Simulation summary

Compound  System  Functional  Onsite force constant Φii of the cobalt atom along any direction [eV/Å²]
zinc-blende carborundum  cobalt interstitial, charge -1  DFT-r2SCAN  16.8